Q: What does HSE06 at r2SCAN's lattice give for a nearest-neighbor Zr_Si–O_i pair in α-quartz SiO2 (C1-symmetric defect with net charge -2) (remark: further local modes may be missing)?
A: The O–Si bond length at the defect is 1.695 Å.